Computed values

Task: estimate the rev-vdW-DF2 result for the reaction Mo((CH3)3CN)2Cl2* + Si* → Mo((CH3)3CN)2Cl* + SiCl* on Mo(110) precovered with 11.4 Si per nm² (slab cell with a surface area of 1.75 nm²) (remark: the surface itself rearranges).
Answer: stretched Mo-Cl bond length in the TS geometry (bond breaking) 3.14 angstrom, length of the forming Cl-Si bond in the transition state 2.28 angstrom, imaginary frequency of the transition state (magnitude, rigid slab) 59 cm^-1, net Bader charge of the adsorbate at the transition state -1.58 e and zero-point energy correction to the forward activation energy -0.01 eV